Formula & System & Functional & Remark & Average defect-induced change in the initial-state O 1s binding energy of the same atoms [eV] \\
\hline
a-In-Zn-O (cation ratio In:Zn = 1:1) & 12 O atoms (those within 4 Å of the defect) at interstitial H (charge -1; as H on metal; nearest metals In at 1.9 Å, Zn at 2.0 Å, In at 2.2 Å, In at 3.0 Å and In at 3.4 Å) & DFT-r2SCAN & not checked against measurements; a learned potential made the glass; usually not the lowest form at this charge; includes a lasting rearrangement of the glass; without the cell's charged background, about 0.2 eV higher per unit of positive charge & -0.13 \\
amorphous 1:3:6 indium-gallium-zinc oxide & 11 O atoms (those within 4 Å of the defect) at an O vacancy (charge +2; the missing O was bonded to 1 Ga and 3 Zn; nearest metals Zn at 2.0 Å, Zn at 2.1 Å, Zn at 2.1 Å, Ga at 2.5 Å and Zn at 3.2 Å) & DFT-r2SCAN & not checked against measurements; a learned potential made the glass; without the cell's charged background, about 0.2 eV higher per unit of positive charge & 0.14 \\
amorphous In-Ga-Zn oxide (In:Ga:Zn = 5:1:3) & 10 O atoms (those within 4 Å of the defect) at interstitial H (charge -1; as H on metal; nearest metals In at 1.8 Å, In at 1.9 Å, Zn at 2.7 Å, Zn at 3.4 Å and In at 3.4 Å) & DFT-r2SCAN & not checked against measurements; a learned potential made the glass; usually not the lowest form at this charge; includes a lasting rearrangement of the glass; without the cell's charged background, about 0.2 eV higher per unit of positive charge & -0.07 \\
amorphous In-Ga oxide (In:Ga = 3:1) & 18 non-hydroxyl O atoms (those within 4 Å of the defect) at an O vacancy holding two H (charge +2; as one H on metal and a hydroxyl; the missing O was bonded to 4 In; nearest metals In at 2.2 Å, In at 2.2 Å, In at 2.2 Å, In at 2.7 Å and In at 3.8 Å) & DFT-r2SCAN & not checked against measurements; a learned potential made the glass; without the cell's charged background, about 0.2 eV higher per unit of positive charge & 0.27 \\
amorphous In-Ga-Zn oxide (In:Ga:Zn = 5:1:6) & 15 O atoms (those within 4 Å of the defect) at an O vacancy with one H 2.1 Å away (charge -1; as H on metal; the missing O was bonded to 2 In and 2 Zn; the metals nearest to the vacant site are In at 1.4 Å, Zn at 2.2 Å, Zn at 2.6 Å, Zn at 2.7 Å and In at 2.7 Å) & DFT-r2SCAN & not checked against measurements; a learned potential made the glass; the structure isn't a minimum in HSE06; it may ionize in a larger cell; metals trap two of the electrons, and in HSE06 such forms are almost never as stable as charge +1; without the cell's charged background, about 0.2 eV higher per unit of positive charge & -0.02 \\
a-Ga-Zn-O (cation ratio Ga:Zn = 1:1) & 13 O atoms (those within 4 Å of the defect) at an O vacancy holding one H (charge +1; as H on metal; the missing O was bonded to 1 Ga and 2 Zn; nearest metals Zn at 2.0 Å, Ga at 2.1 Å, Zn at 2.3 Å, Ga at 2.9 Å and Ga at 3.2 Å) & DFT-r2SCAN & not checked against measurements; a learned potential made the glass; without the cell's charged background, about 0.2 eV higher per unit of positive charge & 0.25 \\
a-Ga-Zn-O (cation ratio Ga:Zn = 1:5) & 10 non-hydroxyl O atoms (those within 4 Å of the defect) at interstitial H (charge +1; as a hydroxyl; nearest metals Zn at 2.4 Å, Zn at 2.5 Å, Zn at 2.5 Å, Zn at 2.6 Å and Zn at 2.6 Å) & DFT-r2SCAN & not checked against measurements; a learned potential made the glass; without the cell's charged background, about 0.2 eV higher per unit of positive charge & 0.05 \\
amorphous In-Zn oxide (In:Zn = 5:1) & 12 O atoms (those within 4 Å of the defect) at an O vacancy holding one H (charge +1; as H on metal; the missing O was bonded to 3 In; nearest metals In at 1.9 Å, In at 2.0 Å, In at 2.1 Å, Zn at 3.5 Å and In at 3.5 Å) & DFT-r2SCAN & not checked against measurements; a learned potential made the glass; without the cell's charged background, about 0.2 eV higher per unit of positive charge & -0.12 \\